crystal	symmetry	functional	remark	formation energy [eV per atom]
Fe13Co2	C2/m	SOGGA11	doubtful: it includes the strain energy of another functional's geometry	0.00
CuNi5Mn2	I4/mmm	MACE-MPA-0 (machine-learned potential)	-	-0.11
Ru3Ge	Fm-3m	r2SCAN meta-GGA	doubtful	0.15
Ni2Cu4Al	R3m	HSE06 hybrid DFT	doubtful: it includes the strain energy of another functional's geometry	-0.04
Ag2SnCl6	R-3	r2SCAN meta-GGA	doubtful: it includes the strain energy of another functional's geometry	-0.93
Zr2PtPdGa2	P-6m2	DFT-LDA	doubtful: it includes the strain energy of another functional's geometry	-0.87
Cu3Tl2SeS	R3m	HSE06 hybrid DFT	doubtful: it includes the strain energy of another functional's geometry	-0.21
Mg3HgZnS5	R3m	DFT (PBEsol)	-	-1.03
Sr2CoAl	R3m	PET-OMat-S (machine-learned potential)	-	-0.05
Pd6Au5Cd	P2/m	rev-vdW-DF2	doubtful: it includes the strain energy of another functional's geometry	-0.14
Hg3SnSe3Te	Amm2	DFT-LDA	doubtful: it includes the strain energy of another functional's geometry	-0.19
Pd6NiSn	P4/mmm	optPBE-vdW	-	-0.19
Eu3ScPt4	P4/mmm	PET-OMat-S (machine-learned potential)	-	-0.99
Cd2Sn2SiO8	C2/m	PBEsol+D3	doubtful: it includes the strain energy of another functional's geometry	-1.74
Zr2WHf2C5	R-3m	DFT (PBEsol)	-	-0.78
NbMoAgAl5	Pmm2	r2SCAN meta-GGA	-	-0.29
BeCdSe2	I-42d	PET-MAD-S 1.6 (machine-learned potential)	-	-0.84
Sr2CdPBi	P4/mmm	r2SCAN meta-GGA	-	-0.78
RaSrBiSbO6	F-43m	HSE06 hybrid DFT	-	-2.01
CoNiIr	P3m1	DFT (PBEsol)	-	0.08
YPd2Zn3	P6/mmm	r2SCAN+D3(BJ)	-	-0.67
V3Pd2Pt	P4/mmm	AM05	-	-0.34
CdSn2Se2Te	Fmmm	r2SCAN meta-GGA	doubtful: it includes the strain energy of another functional's geometry	-0.40
TiNi4Ga3	I4/mmm	DFT (PBEsol)	-	-0.50
Mn4CoAl5	P4/mmm	DFT (PBEsol)	-	-0.32
NaNbI5Cl	P1	DFT (PBEsol)	-	-0.93
C18H10Cl2O2S2	P-1	HSE06+D3(BJ)	doubtful: it includes the strain energy of another functional's geometry	-0.12
Pb4Sn3Te7	R3m	r2SCAN meta-GGA	-	-0.40
Mn3CoNi4	P4/mmm	OFR2	doubtful: it includes the strain energy of another functional's geometry	0.02
V2WMo2	R-3m	RPA@r2SCAN	-	-0.10
AlB3N3P	P-6m2	SCAN	doubtful: it includes the strain energy of another functional's geometry	1.47
ordered Ge0.75Sn0.25C	Pm	DFT (PBEsol)	-	0.84